Calculated properties

r2SCAN meta-GGA gives Ta₂Sc₄C₅ (P3̄m1) (remark: the magnetic order is undecided) a largest atomic moment of 0.24 μB, a magnetisation of 0.03 T, a size of the spin polarisation at Fermi level of 36 % and a lead of parallel spins over the best other order of 0.0 meV per magnetic atom.

r2SCAN+U predicts that Co₂Ni₇O₁₀ (P1̄) has a largest atomic moment of 1.66 μB, a magnetisation of 0.00 T and a lead of parallel spins over the best other order of -71 meV per magnetic atom.